Calculated properties

| compound | case | theory | remark | result |
|---|---|---|---|---|
| one P-for-Al substitution 5.7 Å deep in NiAl(100) with Al termination | - | RPBE on rescaled rev-vdW-DF2 geometries | the same calculation in rev-vdW-DF2 missed its lab check on pure metals; the clean slab may be magnetic; run without spin, though it may be magnetic | formation energy of substitutional P at the Al site relative to PH3(g) − 3/2 H2(g) and Al(s) 1.35 eV |
| Zn in place of one Nb atom 4.6 Å below the Nb(110) surface | - | RPBE on rescaled rev-vdW-DF2 geometries | the same calculation in rev-vdW-DF2 missed its lab check on pure metals | energy to replace one niobium atom with zinc using the elemental solids as reservoirs 0.05 eV |
| S_Rh in RhSi(011) (structure type MnP, Si termination, depth 0.5 Å) | axes b < a < c, S relaxes off the site | r2SCAN+rVV10 on rescaled rev-vdW-DF2 geometries | the same calculation in rev-vdW-DF2 missed its lab check on pure metals; metastable, as the impurity lies lower away from the site | S-for-Rh substitutional energy with μ(S) = E(H2S, gas) − E(H2, gas) and μ(Rh) = E(solid Rh) per atom 1.12 eV; ΔE_seg (this site minus the equivalent site at 3.3 Å depth) -1.94 eV |
| Mo in place of one Si atom 2.7 Å below the Si-terminated IrSi(011) surface | axes b < a < c | RPBE on rescaled rev-vdW-DF2 geometries | the same calculation in rev-vdW-DF2 missed its lab check on pure metals; a whole plane shifted sideways, so it may depend on the slab's size | energy to replace one silicon atom with molybdenum using the elemental solids as reservoirs 1.93 eV |